DFT results

- As2 Mg1 Sn2 (C2), spin polarization neglected: r2SCAN+rVV10 density 4.75 g/cm³, cohesive energy 3.28 eV/atom